r2SCAN meta-GGA run on Pd1 Pt2 Sn6 (P-3m1), (10-10) surface, 7.9 Å slab (remark: doubtful: it includes the strain energy of another functional's geometry) finished: E_surf = 0.77 J/m^2
HSE06 hybrid DFT run on B1 Co2 Ge1 Y1 (I4mm), (100) surface, 7.4 Å slab (remark: doubtful: it includes the strain energy of another functional's geometry) finished: E_surf = 2.12 J/m^2
DFT (PBEsol) run on Cs2 F6 Fe1 (P-3m1), (11-20) surface, 9.1 Å slab finished: E_surf = 0.21 J/m^2
MACE-MPA-0+D3(BJ) (machine-learned potential) run on As1 La1 S1 Sr1 (R3m), (11-20) surface, 4.3 Å slab finished: E_surf = 0.97 J/m^2
DFT (PBEsol) run on Co4 Hf5 Pd1 (P4/mmm), (101) surface, 9.2 Å slab finished: E_surf = 2.43 J/m^2
PET-MAD-S 1.6 (machine-learned potential) run on N5 Nb2 Zr3 (C2/m), (100) surface, 13.8 Å slab finished: E_surf = 2.47 J/m^2
HSE06 hybrid DFT run on Si1 Ti2 (P-62m), (10-10) surface, 17.7 Å slab (remark: doubtful: it includes the strain energy of another functional's geometry) finished: E_surf = 2.58 J/m^2
SCAN run on LiO2 (lithium superoxide) (Pbca), (001) surface, 3.7 Å slab (remark: doubtful: it includes the strain energy of another functional's geometry) finished: E_surf = 0.39 J/m^2
DFT (PBEsol) run on RbHS (rubidium bisulfide) (Cmcm), (100) surface, 4.9 Å slab finished: E_surf = 0.17 J/m^2
PET-MAD-S 1.6 (machine-learned potential) run on FrLuS2 (R-3m), (11-20) surface, 7.9 Å film finished: E_surf = 0.48 J/m^2
r2SCAN meta-GGA run on Fe1 Mn2 Ni2 Pt1 (P4mm), (110) surface, 7.7 Å slab finished: E_surf = 2.01 J/m^2
PET-MAD-S 1.6 (machine-learned potential) run on Ge1 Mo1 O2 (R-3m), (11-20) surface, 4.2 Å slab finished: E_surf = 1.27 J/m^2
PET-OMAD-S (machine-learned potential) run on Mo4 Ta1 W2 (Cm), (010) surface, 7.9 Å slab finished: E_surf = 3.77 J/m^2
DFT (PBEsol) run on W8Mo (I4/mmm), (110) surface, 6.7 Å film finished: E_surf = 3.65 J/m^2
BLYP run on Ba1 O6 Pd1 Sb1 (P312), (11-20) surface, 7.9 Å slab (remark: doubtful: it includes the strain energy of another functional's geometry) finished: E_surf = 0.87 J/m^2
N12 run on Ca3 N3 Ta1 (Cmcm), (001) surface, 12.7 Å slab (remark: doubtful: it includes the strain energy of another functional's geometry) finished: E_surf = 0.78 J/m^2
HSE06 hybrid DFT run on Si3 Ti2 V1 (Amm2), (010) surface, 7.5 Å slab (remark: doubtful: it includes the strain energy of another functional's geometry) finished: E_surf = 2.23 J/m^2
r2SCAN meta-GGA run on Cr1 Ru2 (P63/mmc), (10-10) surface, 7.1 Å slab (remark: doubtful: it includes the strain energy of another functional's geometry) finished: E_surf = 2.47 J/m^2
r2SCAN+SOC run on In1 Ir1 O4 (P21/c), (001) surface, 10.5 Å slab (remark: doubtful: it includes the strain energy of another functional's geometry) finished: E_surf = 1.50 J/m^2
DFT (PBEsol) run on Au1 Ga1 Sr4 (P4/mmm), (110) surface, 10.9 Å slab finished: E_surf = 0.51 J/m^2
HSEsol run on Cu1 O1 P1 Th1 (P4/nmm), (100) surface, 5.8 Å slab (remark: doubtful: it includes the strain energy of another functional's geometry) finished: E_surf = 1.79 J/m^2
SCAN+rVV10 run on β-silver gallate, (100) surface, 5.5 Å slab (remark: doubtful: it includes the strain energy of another functional's geometry) finished: E_surf = 1.06 J/m^2
r2SCAN meta-GGA run on Au1 Cu1 Si1 (F-43m), (110) surface, 4.0 Å slab finished: E_surf = 0.92 J/m^2
SevenNet-l3i5 (machine-learned potential) run on AlB2 (P6/mmm), (10-11) surface, 14.2 Å film finished: E_surf = 1.28 J/m^2
HSE06 hybrid DFT run on Fe1 Rh1 Ti4 (P4/mmm), (110) surface, 8.5 Å slab (remark: doubtful: it includes the strain energy of another functional's geometry) finished: E_surf = 2.34 J/m^2
r2SCAN meta-GGA run on Al1 Cu1 Lu1 (P-62m), (10-10) surface, 12.1 Å slab finished: E_surf = 1.74 J/m^2
r2SCAN meta-GGA run on VAl12 (Im-3), (001) surface, 3.8 Å film finished: E_surf = 1.19 J/m^2
r2SCAN-L run on B-Ta2O5 (C2/c), (001) surface, 10.7 Å film (remark: doubtful: it includes the strain energy of another functional's geometry) finished: E_surf = 1.75 J/m^2
r2SCAN meta-GGA run on BaPdIn (C2/m), (001) surface, 22.8 Å film finished: E_surf = 0.45 J/m^2
HSE06 hybrid DFT run on Sr2SiO4 (distrontium silicate) (P21/m), (010) surface, 14.2 Å slab finished: E_surf = 0.63 J/m^2
BEEF-vdW run on La1 O1 Se2 Te1 (P4/nmm), (100) surface, 4.1 Å slab (remark: doubtful: it includes the strain energy of another functional's geometry) finished: E_surf = 0.46 J/m^2
DFT (PBEsol) run on TaTi2C3 (P-3m1), (11-20) surface, 9.2 Å film finished: E_surf = 3.98 J/m^2